First-principles data

2H-WSe2 (space group P63/mmc), boron incorporated on the tungsten sublattice (B_W) by r2SCAN+rVV10 (remark: this charge state isn't settled) => net atomic charge of B from Bader analysis, defect charge state 0 0.78 e, net atomic charge of B from Bader analysis, defect charge state -1 0.76 e
bare C54-TiSi2(001), reaction Hf(NMe2)4 → C8H23HfN4* + H* (by C-H scission; Hf(NMe2)4 = tetrakis(dimethylamido)hafnium) at a full inhibitor layer of trimethoxy(propyl)silane (bound by Si(nPr)(OMe)3 → SiC5H13O2* + CH3O*; 1.3 per nm²), 1.57 nm² cell, gas at 10 Pa by transition-state theory on rev-vdW-DF2//r2SCAN+rVV10 (remark: not checked against measurements; an unconfirmed saddle; the slab has a lower form; with estimated vibrations) => Arrhenius activation energy at 250 °C, relative to the adsorbed state 0.90 eV, log k (base 10, k in s⁻¹) for the surface reaction from the adsorbed state at 250 °C -0.5, lg(k_rev/s⁻¹), T = 250 °C 10.4, log10 of the reactive sticking coefficient at 250 °C -14.2
3C-SiC (space group F-43m), hydrogen incorporated on the carbon sublattice (H_C), charge +1, H relaxed off the site, like an interstitial beside a vacancy by r²SCAN => off-centre shift of hydrogen relative to the lattice site 1.02 Å
elementary step MoO2Br2* → MoOBr2* + O* on H-covered Mo(110) with 10.7 preadsorbed H atoms per nm², 1.12 nm² cell by RPBE//rev-vdW-DF2 (remark: the layer rearranges into a higher form than its reference, and a lower one may exist) => transition-state energy relative to the gas-phase reactant -1.85 eV, change in transition-state energy from the clean surface, with both energies relative to the gas 1.12 eV
diamond cubic Si (space group Fd-3m), Ga on Si's site, charge -1, no free-carrier scattering, 1e20 defects/cm³ by PBEsol (partly with r2SCAN force constants) + T-matrix and Boltzmann transport (remark: the same calculation in r2SCAN missed its lab check on dopants that give free carriers) => phonon heat conductivity at a temperature of 200 K 126 W m-1 K-1, phonon heat conductivity at a temperature of 400 K 61.0 W m-1 K-1, phonon heat conductivity at a temperature of 600 K 40.8 W m-1 K-1
Ga dangling bond (backed by three As) with added F near the interface of Al2O3 on In0.5Ga0.5As(110), 1.1 Å into the In0.5Ga0.5As from interface 1, the upper (110) face of In0.5Ga0.5As against Al2O3 by HSE06 (remark: one site in one model; the site was built around H, so may be tight; a lower structure may be missing; the passivant also bonds to other atoms; not checked against measurements) => passivation energy referenced to molecular F2 (negative = exothermic, EF at mid-gap of In0.5Ga0.5As) -4.29 eV, passivation reaction energy (negative if exothermic) from HF, releasing 1/2 H2 (Fermi level at mid-gap of In0.5Ga0.5As) -1.38 eV
gas-phase reaction HfMe4 + NH3 → HfMe3(NH2) + CH4 by r2SCAN-D4//PBE0-D3(BJ) (remark: not checked against measurements; the barrier from the reactants' complex may be much higher) => HTS − ΣH(separated reactants) at 298 K, one step 23.8 kJ mol⁻¹
polar Pca2_1 ZrO2(001) slab between the (110) faces of two niobium electrodes shorted together, 8 cation planes thick, bcc Nb strained to fit the film, abrupt single-domain model, polarization counted from cubic fluorite, at the interface that the polarization points toward by r2SCAN+rVV10 (remark: not checked against measurements; the film reconstructed here) => O(film)–Nb(electrode) contacts per unit interface area 18.8 per nm², d_min(O_film–Nb_electrode) 2.11 Å, average contact length d_avg from oxygen in the film to niobium in the electrode 2.24 Å, Zr(film)–Nb(electrode) contacts per unit interface area 30.0 per nm², d_min(Zr_film–Nb_electrode) 2.90 Å, average contact length d_avg from zirconium in the film to niobium in the electrode 3.29 Å